Computed values

r²SCAN+D3(BJ) run on SrHN (I4mm) finished: electron effective mass = 0.32 electron masses
HSE06 run on intermetallic FeGa2 (Fddd) finished: electron effective mass = 2.16 electron masses